Relaxed structures from a DFT study of these cases:
- Ga in place of one Ta atom 0.6 Å below the N-terminated ε-TaN(10-11) surface
- Ga in place of one Ta atom 0.9 Å below the N-terminated ε-TaN(10-11) surface
- Ga in place of one Ta atom 3.3 Å below the N-terminated ε-TaN(10-11) surface
- Ga in place of one Ta atom 3.7 Å below the N-terminated ε-TaN(10-11) surface

They can include metastable forms, forms that only their symmetry keeps from distorting, and reference structures, such as a clean host or a free molecule. Many lattices were held, and may come from another functional. Learned potentials proposed many of the starting structures, and made any amorphous part.

A slab (1 Ga, 45 N and 44 Ta atoms), relaxed in rev-vdW-DF2 with the first 33 atoms held:
90
Lattice="9.488 0 0 -3.4012 8.8574 0 0 0 25.2" pbc="T T F"
N 0.359 2.33 5.5
N 5.551 5.282 5.5
N 1.255 8.235 5.5
Ta 6.535 0.306 6.053
Ta 2.239 3.258 6.053
Ta -2.057 6.211 6.053
Ta 0.359 0.523 6.462
N 7.238 2.316 6.462
Ta 5.551 3.475 6.462
N 2.942 5.268 6.462
Ta 1.254 6.428 6.462
N -1.355 8.221 6.462
Ta 3.671 0.74 6.87
Ta -0.625 3.692 6.87
Ta 4.566 6.645 6.87
N 3.864 2.828 7.423
N -0.433 5.78 7.423
N 4.759 8.732 7.423
N 5.551 0.68 7.949
N 1.254 3.633 7.949
N 6.446 6.585 7.949
Ta 7.431 1.608 8.502
Ta 3.134 4.561 8.502
Ta -1.162 7.513 8.502
N 2.942 0.666 8.91
Ta 1.254 1.825 8.91
N -1.355 3.619 8.91
Ta 6.446 4.778 8.91
N 3.837 6.571 8.91
Ta 2.15 7.73 8.91
Ta 4.566 2.043 9.318
Ta 0.27 4.995 9.318
Ta 5.462 7.948 9.318
N -0.432 1.181 9.872
N 4.766 4.13 9.882
N 0.467 7.082 9.874
N 6.443 1.984 10.409
N 2.151 4.931 10.401
N -2.146 7.881 10.402
Ta -0.265 8.817 10.949
Ta 8.323 2.917 10.955
Ta 4.036 5.865 10.955
Ta 6.446 0.175 11.352
N 3.842 1.969 11.365
Ta 2.156 3.124 11.351
N -0.462 4.927 11.361
Ta -2.15 6.079 11.364
N 4.731 7.878 11.358
Ta 0.271 0.395 11.764
Ta 5.469 3.36 11.804
Ta 1.169 6.298 11.771
N 0.467 2.485 12.311
N 5.665 5.438 12.347
N 1.365 8.386 12.316
N 2.155 0.317 12.84
N 3.042 6.233 12.839
N 7.346 3.296 12.868
Ta 4.037 1.259 13.411
Ta -0.264 4.213 13.42
Ta 4.928 7.177 13.41
N 9.036 0.312 13.806
Ta 7.357 1.475 13.804
N 4.741 3.281 13.832
Ta 3.042 4.421 13.79
N 0.429 6.215 13.803
Ta -1.265 7.374 13.821
Ta 1.164 1.682 14.204
Ta 2.055 7.59 14.228
Ta 6.383 4.707 14.33
N 1.361 3.773 14.747
N 6.515 6.769 14.74
N 5.661 0.825 14.754
N 3.034 1.585 15.264
N -1.209 4.513 15.288
N 3.956 7.497 15.316
Ta 4.915 2.62 15.907
Ta 0.69 5.568 15.858
Ta 5.924 8.505 15.887
N 0.429 1.664 16.233
Ta 8.169 2.689 16.184
N 5.453 4.557 16.233
Ta 3.836 5.619 16.198
Ta -0.411 8.618 16.209
N 1.346 7.566 16.297
Ta 2.073 3.046 16.549
Ta 6.373 0.122 16.559
N 6.512 2.021 17.106
N 2.207 4.92 17.144
N -2.049 8.028 17.163
Ga -1.573 6.134 17.428

A slab (1 Ga, 45 N and 44 Ta atoms), relaxed in rev-vdW-DF2 with the first 33 atoms held:
90
Lattice="9.488 0 0 -3.4012 8.8574 0 0 0 25.2" pbc="T T F"
N 0.359 2.33 5.5
N 5.551 5.282 5.5
N 1.255 8.235 5.5
Ta 6.535 0.306 6.053
Ta 2.239 3.258 6.053
Ta -2.057 6.211 6.053
Ta 0.359 0.523 6.462
N 7.238 2.316 6.462
Ta 5.551 3.475 6.462
N 2.942 5.268 6.462
Ta 1.254 6.428 6.462
N -1.355 8.221 6.462
Ta 3.671 0.74 6.87
Ta -0.625 3.692 6.87
Ta 4.566 6.645 6.87
N 3.864 2.828 7.423
N -0.433 5.78 7.423
N 4.759 8.732 7.423
N 5.551 0.68 7.949
N 1.254 3.633 7.949
N 6.446 6.585 7.949
Ta 7.431 1.608 8.502
Ta 3.134 4.561 8.502
Ta -1.162 7.513 8.502
N 2.942 0.666 8.91
Ta 1.254 1.825 8.91
N -1.355 3.619 8.91
Ta 6.446 4.778 8.91
N 3.837 6.571 8.91
Ta 2.15 7.73 8.91
Ta 4.566 2.043 9.318
Ta 0.27 4.995 9.318
Ta 5.462 7.948 9.318
N -0.429 1.179 9.877
N 4.763 4.131 9.874
N 0.466 7.083 9.879
N 6.448 1.978 10.404
N 2.149 4.932 10.405
N -2.145 7.89 10.405
Ta 4.032 5.868 10.947
Ta 8.333 2.917 10.953
Ta -0.267 8.825 10.953
Ta 6.442 0.171 11.355
N 3.839 1.973 11.366
Ta 2.155 3.129 11.365
N -0.453 4.921 11.378
Ta -2.13 6.092 11.375
N 4.732 7.879 11.362
Ta 0.28 0.401 11.774
Ta 5.472 3.351 11.768
Ta 1.163 6.296 11.779
N 0.475 2.488 12.332
N 5.664 5.44 12.316
N 1.354 8.383 12.304
N 7.358 3.28 12.847
N 3.05 6.228 12.846
N 2.159 0.333 12.871
Ta 4.025 1.267 13.422
Ta -0.258 4.214 13.444
Ta 4.929 7.166 13.402
N 9.038 0.318 13.792
Ta 7.354 1.472 13.812
N 4.758 3.283 13.793
Ta 3.054 4.428 13.806
N 0.432 6.216 13.826
Ta -1.251 7.378 13.803
Ta 1.172 1.704 14.244
Ta 6.385 4.646 14.213
Ta 2.045 7.59 14.215
N 5.63 0.821 14.744
N 6.55 6.74 14.736
N 1.362 3.804 14.779
N 3.914 7.526 15.24
N 3.058 1.68 15.276
N -1.247 4.544 15.374
Ta 4.921 2.651 15.829
Ta 0.691 5.58 15.902
Ta 5.765 8.574 15.896
Ta 8.138 2.674 16.227
N 5.622 4.554 16.242
N 0.404 1.634 16.302
Ta 3.953 5.712 16.32
N 1.424 7.561 16.353
Ta 6.378 0.108 16.503
Ta 2.127 3.057 16.539
Ta 7.089 6.064 16.575
Ga -0.518 7.974 16.64
N 6.453 1.994 17.121
N 2.282 4.958 17.141
N 5.452 7.012 17.26

A slab (1 Ga, 45 N and 44 Ta atoms), relaxed in rev-vdW-DF2 with the first 33 atoms held:
90
Lattice="9.488 0 0 -3.4012 8.8574 0 0 0 25.2" pbc="T T F"
N 0.359 2.33 5.5
N 5.551 5.282 5.5
N 1.255 8.235 5.5
Ta 6.535 0.306 6.053
Ta 2.239 3.258 6.053
Ta -2.057 6.211 6.053
Ta 0.359 0.523 6.462
N 7.238 2.316 6.462
Ta 5.551 3.475 6.462
N 2.942 5.268 6.462
Ta 1.254 6.428 6.462
N -1.355 8.221 6.462
Ta 3.671 0.74 6.87
Ta -0.625 3.692 6.87
Ta 4.566 6.645 6.87
N 3.864 2.828 7.423
N -0.433 5.78 7.423
N 4.759 8.732 7.423
N 5.551 0.68 7.949
N 1.254 3.633 7.949
N 6.446 6.585 7.949
Ta 7.431 1.608 8.502
Ta 3.134 4.561 8.502
Ta -1.162 7.513 8.502
N 2.942 0.666 8.91
Ta 1.254 1.825 8.91
N -1.355 3.619 8.91
Ta 6.446 4.778 8.91
N 3.837 6.571 8.91
Ta 2.15 7.73 8.91
Ta 4.566 2.043 9.318
Ta 0.27 4.995 9.318
Ta 5.462 7.948 9.318
N -0.428 1.179 9.877
N 4.764 4.131 9.879
N 0.467 7.085 9.878
N 6.445 1.981 10.406
N 2.151 4.931 10.404
N -2.147 7.887 10.403
Ta 8.33 2.915 10.951
Ta 4.034 5.869 10.951
Ta -0.265 8.825 10.951
Ta 6.446 0.174 11.354
N 3.838 1.971 11.373
Ta 2.155 3.126 11.359
N -0.454 4.922 11.368
Ta -2.14 6.081 11.362
N 4.733 7.88 11.366
Ta 0.274 0.4 11.776
Ta 5.463 3.348 11.781
Ta 1.169 6.301 11.775
N 0.474 2.485 12.325
N 5.658 5.437 12.324
N 1.361 8.393 12.312
N 7.351 3.287 12.848
N 3.053 6.24 12.845
N 2.154 0.333 12.862
Ta 4.029 1.252 13.436
Ta -0.254 4.213 13.422
Ta 4.928 7.172 13.42
Ta -1.263 7.357 13.744
N 9.024 0.323 13.805
Ta 7.346 1.48 13.81
N 4.74 3.266 13.816
Ta 3.057 4.43 13.806
N 0.441 6.221 13.81
Ta 1.16 1.693 14.241
Ta 6.366 4.649 14.233
Ta 2.066 7.603 14.219
N 5.648 0.831 14.756
N 1.362 3.793 14.759
N 6.551 6.753 14.757
N -1.24 4.535 15.307
N 3.946 7.503 15.296
N 3.072 1.573 15.411
Ta 4.95 2.688 15.881
Ta 0.635 5.627 15.886
Ta 5.86 8.57 15.907
Ga -0.469 8.424 16.121
Ta 8.124 2.685 16.226
Ta 3.859 5.649 16.221
N 0.4 1.714 16.284
N 5.634 4.662 16.279
N 1.364 7.634 16.365
Ta 6.374 0.107 16.539
Ta 2.079 3.093 16.54
Ta -2.197 6.1 16.555
N 6.442 1.997 17.144
N 2.194 4.998 17.114
N -2.112 7.96 17.17

A slab (1 Ga, 45 N and 44 Ta atoms), relaxed in rev-vdW-DF2 with the first 33 atoms held:
90
Lattice="9.488 0 0 -3.4012 8.8574 0 0 0 25.2" pbc="T T F"
N 0.359 2.33 5.5
N 5.551 5.282 5.5
N 1.255 8.235 5.5
Ta 6.535 0.306 6.053
Ta 2.239 3.258 6.053
Ta -2.057 6.211 6.053
Ta 0.359 0.523 6.462
N 7.238 2.316 6.462
Ta 5.551 3.475 6.462
N 2.942 5.268 6.462
Ta 1.254 6.428 6.462
N -1.355 8.221 6.462
Ta 3.671 0.74 6.87
Ta -0.625 3.692 6.87
Ta 4.566 6.645 6.87
N 3.864 2.828 7.423
N -0.433 5.78 7.423
N 4.759 8.732 7.423
N 5.551 0.68 7.949
N 1.254 3.633 7.949
N 6.446 6.585 7.949
Ta 7.431 1.608 8.502
Ta 3.134 4.561 8.502
Ta -1.162 7.513 8.502
N 2.942 0.666 8.91
Ta 1.254 1.825 8.91
N -1.355 3.619 8.91
Ta 6.446 4.778 8.91
N 3.837 6.571 8.91
Ta 2.15 7.73 8.91
Ta 4.566 2.043 9.318
Ta 0.27 4.995 9.318
Ta 5.462 7.948 9.318
N -0.428 1.179 9.875
N 4.76 4.13 9.879
N 0.467 7.081 9.867
N 6.445 1.978 10.406
N 2.149 4.93 10.403
N -2.144 7.879 10.419
Ta -0.263 8.819 10.948
Ta 8.332 2.915 10.95
Ta 4.028 5.868 10.953
Ta -2.157 6.06 11.32
Ta 6.442 0.172 11.362
N 3.839 1.969 11.367
Ta 2.155 3.126 11.359
N -0.463 4.935 11.375
N 4.728 7.878 11.361
Ta 0.272 0.397 11.77
Ta 5.464 3.35 11.777
Ta 1.168 6.303 11.771
N 0.471 2.485 12.315
N 5.671 5.448 12.322
N 1.353 8.392 12.329
N 7.348 3.279 12.841
N 2.157 0.287 12.864
N 3.048 6.249 12.851
Ta 4.038 1.273 13.42
Ta -0.258 4.217 13.415
Ta 4.935 7.173 13.415
N 9.058 0.315 13.814
Ta 7.37 1.474 13.8
N 4.736 3.273 13.814
Ta 3.056 4.438 13.801
N 0.38 6.253 13.803
Ga -1.107 7.557 14.065
Ta 1.173 1.707 14.217
Ta 6.361 4.64 14.218
Ta 2.07 7.615 14.228
N 6.632 6.74 14.709
N 5.674 0.853 14.76
N 1.365 3.803 14.753
N 3.041 1.604 15.297
N -1.25 4.584 15.286
N 3.958 7.516 15.295
Ta 4.957 2.653 15.89
Ta 0.674 5.609 15.882
Ta 5.862 8.577 15.895
Ta 8.193 2.738 16.219
Ta 3.89 5.673 16.228
N 0.444 1.698 16.29
N 5.632 4.642 16.283
N 1.336 7.606 16.283
Ta -0.367 8.679 16.347
Ta -2.244 6.046 16.533
Ta 6.405 0.152 16.552
Ta 2.09 3.091 16.552
N 6.549 2.055 17.109
N 2.232 4.997 17.105
N -2.064 7.939 17.108

A slab (1 Ga, 45 N and 44 Ta atoms), relaxed in rev-vdW-DF2 with the first 33 atoms held:
90
Lattice="9.488 0 0 -3.4012 8.8574 0 0 0 25.2" pbc="T T F"
N 0.359 2.33 5.5
N 5.551 5.282 5.5
N 1.255 8.235 5.5
Ta 6.535 0.306 6.053
Ta 2.239 3.258 6.053
Ta -2.057 6.211 6.053
Ta 0.359 0.523 6.462
N 7.238 2.316 6.462
Ta 5.551 3.475 6.462
N 2.942 5.268 6.462
Ta 1.254 6.428 6.462
N -1.355 8.221 6.462
Ta 3.671 0.74 6.87
Ta -0.625 3.692 6.87
Ta 4.566 6.645 6.87
N 3.864 2.828 7.423
N -0.433 5.78 7.423
N 4.759 8.732 7.423
N 5.551 0.68 7.949
N 1.254 3.633 7.949
N 6.446 6.585 7.949
Ta 7.431 1.608 8.502
Ta 3.134 4.561 8.502
Ta -1.162 7.513 8.502
N 2.942 0.666 8.91
Ta 1.254 1.825 8.91
N -1.355 3.619 8.91
Ta 6.446 4.778 8.91
N 3.837 6.571 8.91
Ta 2.15 7.73 8.91
Ta 4.566 2.043 9.318
Ta 0.27 4.995 9.318
Ta 5.462 7.948 9.318
N -0.43 1.179 9.873
N 4.761 4.128 9.877
N 0.466 7.082 9.873
N 6.447 1.977 10.406
N 2.148 4.93 10.4
N -2.15 7.88 10.401
Ta 8.329 2.915 10.948
Ta 4.031 5.863 10.951
Ta -0.263 8.822 10.962
Ta 6.446 0.176 11.365
N 3.838 1.967 11.352
Ta 2.159 3.127 11.36
N -0.463 4.925 11.364
Ta -2.15 6.075 11.355
N 4.73 7.874 11.36
Ta 0.275 0.395 11.775
Ta 5.454 3.33 11.784
Ta 1.168 6.306 11.776
N 0.472 2.488 12.319
N 5.653 5.434 12.323
N 1.354 8.398 12.322
N 2.145 0.324 12.832
N 7.347 3.283 12.842
N 3.046 6.249 12.846
Ga 4.001 1.289 13.445
Ta -0.261 4.218 13.413
Ta 4.925 7.175 13.41
N 9.049 0.313 13.813
Ta 7.37 1.474 13.798
N 4.74 3.259 13.815
Ta 3.064 4.432 13.793
N 0.435 6.224 13.812
Ta -1.25 7.384 13.809
Ta 1.187 1.688 14.219
Ta 6.355 4.641 14.219
Ta 2.052 7.625 14.212
N 5.669 0.847 14.748
N 1.37 3.789 14.745
N 6.546 6.736 14.751
N 3.059 1.604 15.336
N -1.247 4.544 15.303
N 3.934 7.508 15.291
Ta 4.963 2.657 15.883
Ta 0.65 5.606 15.886
Ta 5.85 8.549 15.888
Ta 8.183 2.69 16.219
Ta 3.88 5.657 16.222
Ta -0.437 8.6 16.219
N 0.447 1.681 16.281
N 5.629 4.637 16.287
N 1.328 7.608 16.265
Ta 6.378 0.136 16.541
Ta 2.081 3.095 16.536
Ta -2.218 6.042 16.548
N 6.523 2.035 17.114
N 2.224 5.001 17.108
N -2.083 7.928 17.13
